First-principles data

Formula; Symmetry; Theory; ΔE (vs. R3m phase) [meV/atom]
tetragonal ordered Mg₀.₅Zn₀.₅S; P4̄m2; PET-OMAD-S+D3(BJ) (machine-learned potential); -4.22